Calculated properties

1. Cu3Ni5Mn2Gd2 [R3m]: r2SCAN V/N 14 A^3/atom